Calculated properties

With RPBE at r²SCAN's lattice, we obtain for a bismuth substitutional next to a boron substitutional in diamond cubic silicon in Fd-3m (charge 0, C3v symmetry, local vibrational mode: the only one, 2-fold degenerate) a harmonic vibrational frequency (64-site supercell, single k-point) of 661 cm⁻¹.